Computed values

* As1 Mn1 S3 (C2/m): r²SCAN+rVV10 calculated monolayer E_g,dir − E_g 0.13 eV, monolayer ionization potential 6.11 eV, vacuum level difference across the freestanding monolayer 0.00 eV, calculated bulk-to-monolayer band-gap widening 0.21 eV, net sheet magnetisation of a free-standing layer 0 μB per nm²
* Zr4CuGe (I422), (332) surface: r²SCAN vacuum work function 3.89 eV
* Al3 Ir1 Zr2(01-15) slab (R-3m): r²SCAN E_surf 2.06 J m-2
* O11 Sr4 Zr4 (Pm), neutral O vacancy defect (Vac_{O}), O-rich: r²SCAN formation enthalpy 6.52 eV
* S2 Ta3 (Aem2): r²SCAN ρ_calc 11.00 g/cm3, formation energy ΔE_cp relative to the most competing phases -46 meV/atom, crystal binding energy relative to isolated atoms 6.84 eV/atom, electronic density of states at the Fermi level N(E_F) 0.07 per eV per atom
* wurtzite-stannite Cu2HgSiS4(0 1 0) slab: r²SCAN E_surf 0.22 J m-2
* B2 Mn2 Sc1 (I4/mmm): r²SCAN ρ_calc 5.33 g/cm3, formation energy ΔE_cp relative to the most competing phases 53 meV/atom, crystal binding energy relative to isolated atoms 5.06 eV/atom, electronic density of states at the Fermi level N(E_F) 0.39 per eV per atom
* B3 Ni1 W3(1 1 3) slab (Cmcm): the study of adsorption in HSE06+D4 (starting from r²SCAN's structures) H adsorption energy (HSE06+D4) -1.029 eV